## bare Ru(0001), band of the skeletal bend at CH bonded to two C and Ru (the lower in wavenumber of 2 such; one mode per cell) at the reacting site before the step C5H5* → C5H4* + H* (earlier: Cp is adsorbed alone), 1.0 nm² cell
rev-vdW-DF2 results
remark: such values missed their lab check in r2SCAN+rVV10
harmonic vibrational frequency: 577 cm-1

## Ti2AlN (P63/mmc), MAX-phase structure, in tension along [2-1-10], other stresses relaxed
DFT (PBEsol) results
true axial stress σt under 15% tensile strain: 27.5 GPa
true axial stress σt under 17.5% tensile strain: 30.2 GPa